hybrid DFT (HSE06) predicts that germanium replacing indium in Ni$_{6}$In$_{2}$N (space group Fm$\bar{3}$m, no. 225) (on 1 of 8 sublattice sites) has a N(E) within ~0.4 eV of E$_{F}$ of 0.325 states/eV per atom.
WC predicts that bismuth replacing aluminum in β1-Cu$_{3}$Al (on 1 of 8 sublattice sites) has a N(E) within ~0.4 eV of E$_{F}$ of 0.268 states/eV per atom.
DFT (PBEsol) gives Ni$_{2}$Pd$_{4}$AgBi (space group P4/mmm, no. 123) a N(E) within ~0.4 eV of E$_{F}$ of 1.057 states/eV per atom, a spin polarisation of the electronic states near the Fermi level of -23.32 %, a Hill shear modulus of 45.31 GPa, a Hill Young's modulus E$_{H}$ of 124.7 GPa, a c$_{11}$ of 258.2 GPa and a c$_{12}$ of 91.72 GPa.
DFT (PBEsol) predicts that a neutral W-on-Nb antisite (site 4 of 6) in Nb14WRh (space group Cmmm) (32-atom cell) has a N(E) within ~0.4 eV of E$_{F}$ of 1.016 states/eV per atom.
r²SCAN+SOC predicts that silicon replacing indium in Sc$_{6}$In$_{2}$O (space group Fm$\bar{3}$m, no. 225) (on 1 of 8 sublattice sites) has a N(E) within ~0.4 eV of E$_{F}$ of 1.013 states/eV per atom.
BEEF-vdW gives Sr$_{2}$MgAu$_{3}$Al$_{4}$ (space group P$\bar{4}$m2, no. 115) a N(E) within ~0.4 eV of E$_{F}$ of 0.497 states/eV per atom.
OFR2 gives gallium replacing cobalt in Nb$_{2}$Fe$_{3}$Co (space group R$\bar{3}$m, no. 166) (on 1 of 4 sublattice sites) a N(E) within ~0.4 eV of E$_{F}$ of 1.245 states/eV per atom, a spin polarisation of the electronic states near the Fermi level of 2.17 %, a total magnetic moment per cell of 21.51 μ_B and a highest spin magnetic moment among all atomic sites of 1.851 μ_B.
r²SCAN+rVV10 predicts that the neutral strontium vacancy (next to 6 Ca and 8 Sr) in Sr$_{3}$Ca$_{4}$ (space group I4/mmm, no. 139) (35 atoms per supercell) has a N(E) within ~0.4 eV of E$_{F}$ of 1.306 states/eV per atom.